According to HSE06 on r²SCAN geometries, an O atom (of a hydroxyl; neighbours Zn at 2.05 Å (which has 4 O), In at 2.10 Å (5 O), Zn at 2.10 Å (4 O); H at 1.042 Å; 1.04 Å from the defect) at interstitial H (charge +1; as a hydroxyl; nearest metals Zn at 2.5 Å, In at 2.6 Å, Ga at 2.6 Å, Zn at 2.6 Å and Zn at 2.8 Å) in InGaZnO4 (amorphous, low density, 4.75 g/cm³) (remark: such values missed their lab check; a learned potential made the glass; includes a lasting rearrangement of the glass) has a ¹⁷O QCC (C_Q) of 3.72 MHz and an electric field gradient asymmetry parameter of 0.44.